Simulation summary

Compound, Space group, System, Theory, Remark, Total spin magnetic moment of the cell [Bohr magnetons], Largest single-site spin moment (m_max) [Bohr magnetons]
chalcopyrite AlAgSe2, -, "Pb_Al defect, 1/10 substitution", BLYP, -, 0.925, 0.103
Co2LiO4, Fd-3m, "neutral Li_Co defect, calculated in a cell of 28 atoms", HSE, -, 6, 1.052
RbK3Au2P2, Pm, "neutral P vacancy (site 1 of 2), 32-atom cell", r2SCAN+D3(BJ), "doubtful: the moment doesn't fit the electron count, so bands are partly filled on this k-mesh", 0.750, 0.034
Al4GaInAs6, Cm, "neutral V_As defect (site 2 of 6), calculated in a cell of 36 atoms", GGA-PBEsol, doubtful, 0.222, 0.036
Ga2In3Sc3N8, C2/m, "neutral V_In defect (site 1 of 2), calculated in a cell of 48 atoms", N12, -, 3, 0.428
RbTe, Pbam, "Ca_Rb defect, 1/16 substitution", LDA, -, 0.905, 0.170
ZnCd5Te6, R3, "Sb_Te defect (site 3 of 4), 1/12 substitution", v2-sregTM, "doubtful: the moment doesn't fit the electron count, so bands are partly filled on this k-mesh", 0.518, 0.086
Sn5S4Se6, P3m1, "Sb substituting for Sn (site 4 of 5), 1 in 15", r2SCAN+rVV10, doubtful, 0.000, 0.000